DFT results

DFT (PBEsol) predicts that GeSiO4 in Cmmm (+2% biaxial strain in the (001) plane, other dimensions held) has an electron effective mass of 0.32 mₑ.
rev-vdW-DF2 gives InAgO in Pma2, orthorhombic a D_calc of 6.915 g/cm^3, a mean nearest-neighbor separation of 2.150 Å, a cell parameter a of 6.897 Å, a length of lattice vector b of 4.017 Å, a lattice parameter c of 8.275 Å and an average nearest-neighbor distance at the 2-coordinate Ag site of 2.147 Å.
DFT (PBEsol) gives ScInO₃ in R3c, rhombohedral (+1% biaxial strain in the (10-10) plane) a lattice parameter c of 14.56 Å, a D_calc of 5.622 g/cm^3, a mean nearest-neighbor separation of 2.075 Å, a minimum first-shell coordination distance d_min of In of 2.130 Å, a longest center-to-vertex distance in the In coordination polyhedron of 2.285 Å and a (101̄0) out-of-plane strain of -0.910 %.
DFT (PBEsol) gives SiGe₂N₄ in P2₁/m, monoclinic a hole effective mass m_h* harmonically averaged over directions of 1.317 mₑ.
PBE+D3 gives InB₅N₄P₂ in P3m1, trigonal (on the lattice of GaB5N4P2) a calculated band-gap energy of 0.00 eV.
PET-OMAD-S+D3(BJ) (machine-learned potential) predicts that HfTiO4 in I-4m2 (at 5 GPa) has an atomic volume of 12.1 A^3/atom.
GFN1-xTB (tight binding) predicts that Al₄P₃As in Amm2, orthorhombic has an atomic volume of 21.4 A^3/atom.
DFT (PBEsol) gives ScGa2B3N6 in Cm a calculated smallest valence-to-conduction band gap at the same k-point of 2.723 eV.
DFT (PBEsol) predicts that orthorhombic calcium chloride in Pnnm, orthorhombic has a cell parameter a of 6.216 Å, a length of lattice vector b of 6.421 Å, a lattice parameter c of 4.130 Å, a D_calc of 2.236 g/cm^3 and a mean nearest-neighbor separation of 2.720 Å. Experimentally, it has a = 6.24, c = 4.2 Å (on the paper's own axes) and a density of 2.15 g/cm³ (hydrophilite).
PET-OMat-S (machine-learned potential) gives CoNi₂Fe₂ in R3m, rhombohedral a min. optical phonon freq. at Γ (imag. as negative) of 66.64 cm-1.
rSCAN gives NaAgIBr in R3m an enthalpy of formation of -1.08 eV/atom.
DFT (PBEsol) gives Fe₂CoPt₃Ni₂ in Cmmm, orthorhombic an atomic volume of 12.6 A^3/atom.
GFN1-xTB (tight binding) gives SnSi₇C₈ in P3m1, trigonal an electron effective mass of 0.74 mₑ.
EAM (force field) gives Co7Cu3 in P3m1 an elastic constant C44 of 55.44 GPa.
RPBE gives TaNbWC₃ in P6̄2c, hexagonal (remark: doubtful: it includes the strain energy of another functional's geometry) a ΔE vs. P6̄ order of 6.155 meV per atom.
SevenNet-0 (machine-learned potential) predicts that SnGe₂Se₃ in Cm, monoclinic (+0.8% biaxial strain in the (001) plane) has an atomic volume of 26.2 A^3/atom.
EAM (force field) predicts that ZrAl in P4/mmm, tetragonal (-0.8% uniaxial strain along [001]) has a strain energy of 0.087 meV per atom and a uniaxial normal stress (compression negative) of -0.162 GPa.
HSE06 hybrid DFT predicts that ScGaN₂ in P3m1, trigonal (on the lattice of InGaN2) has a calculated smallest valence-to-conduction band gap at the same k-point of 3.243 eV.
MACE-MPA-0 (machine-learned potential) predicts that Cr₃Fe₃Ga₂C₂ in P4̄m2, tetragonal has an enthalpy of formation of -0.06 eV/atom.
vdW-DF predicts that In₃Ga₃Sb₂As₄ in Pm, monoclinic (remark: doubtful) has a near-Fermi-level density of states (DOS, window half-width ≈ 0.4 eV) of 0.070 states/eV per atom.
HSE06@PBE predicts that Tl2LiInCl6 in P-3m1 (-1% uniaxial strain along [0001]) has a calculated smallest valence-to-conduction band gap at the same k-point of 4.872 eV.
DFT (PBEsol) gives La₂PtZnGe₂ in P6̄m2, hexagonal (on the lattice of La2PtCdGe2) a mean nearest-neighbor separation of 2.766 Å and an average nearest-neighbor distance at the 3-coordinate Zn site of 2.554 Å.
SevenNet-l3i5 (machine-learned potential) gives ScNiO₃ in P4mm, tetragonal (at 3 GPa) an atomic volume of 10.6 A^3/atom.
DFT (PBE) predicts that ZrWAlC in P-6m2 has a near-Fermi-level density of states (DOS, window half-width ≈ 0.4 eV) of 0.514 states/eV per atom.
DFT (PBE) predicts that Ru₃Pt in Imm2, orthorhombic (+1.5% biaxial strain in the (001) plane) has a calculated band-gap energy of 0.00 eV.
PET-OMAD-S (machine-learned potential) gives Te4Se5 in P1 (P1 order with 22% unlike pairs) an enthalpy of formation of 0.02 eV/atom.
PET-MAD-S 1.6 (machine-learned potential) gives Pb₂ZnS₂Se in Cm, monoclinic an enthalpy of formation of -0.71 eV/atom.
DFT-LDA predicts that a sheet of GeSb₂S₄ (on the lattice of GeSb2Se4) (remark: doubtful) has a near-Fermi-level density of states (DOS, window half-width ≈ 0.2 eV) of 0.154 states/eV per atom.
DFT (PBEsol) gives LiMgIn2 in F-43m (at 1.5 GPa) an atomic volume of 21.1 A^3/atom.
DFT (PBEsol) gives SnSi7 in Cm (+3% uniaxial strain along [100]) (remark: doubtful: the gap is so narrow that the bands may be crossed or inverted) a calculated smallest valence-to-conduction band gap at the same k-point of 0.162 eV.
DFT (PBEsol) gives Co₂SiGe in P4/mmm, tetragonal (-1% uniaxial strain along [110]) a cell parameter a of 3.953 Å, a lattice parameter c of 2.892 Å, a D_calc of 8.029 g/cm^3, a mean nearest-neighbor separation of 2.449 Å, a minimum first-shell coordination distance d_min of Co of 2.449 Å and a longest center-to-vertex distance in the Co coordination polyhedron of 2.449 Å.
DFT (PBEsol) gives YLuAl₂O₆ in P3̄m1, trigonal (-1.2% biaxial strain in the (0001) plane) an atomic volume of 11.2 A^3/atom.